Calculated properties

We ran LC-ωPBE-D3(BJ)/SMD//B3LYP-D4 on the Sn-O bond scission of SnF3-OSi(OH)3 by water in aqueous solution, as a cluster model of Sn silicate (3 further explicit waters, in pure water, hydrolysis) (remark: this method missed its lab check; the change with temperature is unreliable; the metal has fewer neighbors than in many solids, so may react far more easily than its film; the metal may hold too few waters; ωB97M-V's barriers on metals are below measured ones; forms with a further bridge, which can be much lower, were left out) and found that its common logarithm of the transition-state theory (TST) rate per bond per second in pure water at 80 °C is 2.3 and its common logarithm of the transition-state theory (TST) rate per bond per second in pure water at 160 °C is 4.3.